Calculated properties

compound  space group  theory  calculated E_gap [eV]
Cd5HgSTe5  Pmm2  r2SCAN  0.72